Calculated properties

We ran r2SCAN+rVV10 on the etch step *Ni + *F → NiF(g) (the Ni is an adatom, and takes F from the terrace) on Ni(111) with 1.2 F/nm² on the terrace (in-plane supercell area: 0.83 nm2) and found that its Ni-F distance at the transition state (a bond that the reaction forms) is 2.43 Å, its Ni-F distance at the transition state (a bond that the reaction breaks, shortest of 3) is 2.05 Å, its Ni-F distance at the transition state (a bond that the reaction breaks, longest of 3) is 2.27 Å and its lower bound on the transition state's imaginary frequency is 159 cm-1.